Calculated properties

When a CH2NC surface species on NiSi(010) with Ni and Si in the outermost layer (axis lengths b < a < c) is calculated with rev-vdW-DF2, the shortest adsorbate-to-substrate C–Si bond distance is 1.91 angstrom, the shortest adsorbate-to-substrate N–Ni bond distance is 2.01 angstrom, the maximum C–N bond distance in the adsorbate is 1.46 angstrom and the adsorbate C–H bond length is 1.10 angstrom.
When CHC adsorbed on the Si-terminated C54 TiSi2(111) surface is calculated with rev-vdW-DF2, the shortest adsorbate-to-substrate C–Si bond distance is 1.94 angstrom, the shortest adsorbate-to-substrate C–Ti bond distance is 2.22 angstrom, the d(C–C) in the adsorbate is 1.48 angstrom and the adsorbate C–H bond length is 1.10 angstrom.
We ran rev-vdW-DF2 on CH3CH2CH2/TaSi2(10-12) (Si-terminated) and found that its shortest adsorbate-to-substrate C–Si bond distance is 1.93 angstrom, its shortest adsorbate-to-substrate C–Ta bond distance is 2.69 angstrom, its shortest adsorbate-to-substrate H–Ta bond distance is 2.12 angstrom, its adsorbate C–H bond length is 1.15 angstrom and its r_max(C–C), adsorbate-internal bonds is 1.54 angstrom.
When CH2CCH/NiSi2(111) (Si-terminated) is calculated with rev-vdW-DF2, the shortest adsorbate-to-substrate C–Si bond distance is 1.85 angstrom, the shortest adsorbate-to-substrate C–Ni bond distance is 2.10 angstrom, the maximum C–H bond distance in the adsorbate is 1.11 angstrom and the r_max(C–C), adsorbate-internal bonds is 1.52 angstrom.
We ran rev-vdW-DF2 on CH3NHCHCH on Co/Si-terminated CoSi(100) and found that its shortest adsorbate-to-substrate C–Si bond distance is 1.87 angstrom, its shortest adsorbate-to-substrate C–Co bond distance is 2.10 angstrom, its d(C–C) in the adsorbate is 1.40 angstrom and its maximum C–N bond distance in the adsorbate is 1.45 angstrom.
We ran rev-vdW-DF2 on CH adsorbed on Mo/Si-terminated tetragonal MoSi2(110) and found that its shortest adsorbate-to-substrate C–Si bond distance is 1.83 angstrom, its shortest adsorbate-to-substrate C–Mo bond distance is 2.46 angstrom and its adsorbate C–H bond length is 1.10 angstrom.
We ran rev-vdW-DF2 on CH2 adsorbed on Si-terminated CoSi2(111) precovered with 5.4 Cl per nm² (1.12 nm² cell) (remark: the surface itself rearranges; the layer rearranges into a lower form than its reference) and found that its shortest adsorbate-to-substrate C–Si bond distance is 1.81 angstrom, its shortest adsorbate-to-substrate C–Co bond distance is 2.11 angstrom and its maximum C–H bond distance in the adsorbate is 1.10 angstrom.
When CH2CHCH2 adsorbed on Si-terminated IrSi(011) (axes b < a < c) is calculated with rev-vdW-DF2, the shortest adsorbate-to-substrate C–Si bond distance is 1.90 angstrom, the shortest adsorbate-to-substrate C–Ir bond distance is 2.26 angstrom, the adsorbate C–H bond length is 1.10 angstrom and the d(C–C) in the adsorbate is 1.53 angstrom.
When C adatom on the Si-terminated (10-12) surface of NbSi2 is calculated with rev-vdW-DF2, the shortest adsorbate-to-substrate C–Si bond distance is 1.86 angstrom and the shortest adsorbate-to-substrate C–Nb bond distance is 2.41 angstrom.
We ran rev-vdW-DF2 on adsorbed CHNH2 on the silicon-terminated (210) surface of TiSi (indexed with b < c < a) and found that its shortest adsorbate-to-substrate C–Si bond distance is 1.88 angstrom, its shortest adsorbate-to-substrate C–Ti bond distance is 2.25 angstrom, its shortest adsorbate-to-substrate N–Ti bond distance is 2.16 angstrom, its adsorbate C–H bond length is 1.12 angstrom, its adsorbate C–N bond length is 1.45 angstrom and its adsorbate N–H bond length is 1.02 angstrom.
When CHCHCHCHCH adsorbed on Si-terminated PtSi(011) (axes b < a < c) is calculated with rev-vdW-DF2, the shortest adsorbate-to-substrate C–Si bond distance is 1.84 angstrom and the r_max(C–C), adsorbate-internal bonds is 1.42 angstrom.
We ran rev-vdW-DF2 on CH3CH2CH2CH adsorbed on Ru/Si-terminated CsCl-type RuSi(110) and found that its shortest adsorbate-to-substrate C–Si bond distance is 1.86 angstrom, its shortest adsorbate-to-substrate C–Ru bond distance is 2.18 angstrom, its shortest adsorbate-to-substrate H–Ru bond distance is 1.85 angstrom, its adsorbate C–H bond length is 1.19 angstrom and its r_max(C–C), adsorbate-internal bonds is 1.54 angstrom.
We ran rev-vdW-DF2 on CHCHC adsorbate on the silicon-terminated (112) face of tetragonal-phase WSi2 and found that its shortest adsorbate-to-substrate C–Si bond distance is 1.88 angstrom, its shortest adsorbate-to-substrate C–W bond distance is 2.23 angstrom, its r_max(C–C), adsorbate-internal bonds is 1.48 angstrom and its maximum C–H bond distance in the adsorbate is 1.10 angstrom.
When CCC adsorption on Si-terminated MnP-type RhSi(011), axes ordered b < a < c is calculated with rev-vdW-DF2, the shortest adsorbate-to-substrate C–Si bond distance is 1.84 angstrom, the shortest adsorbate-to-substrate C–Rh bond distance is 2.19 angstrom and the r_max(C–C), adsorbate-internal bonds is 1.34 angstrom.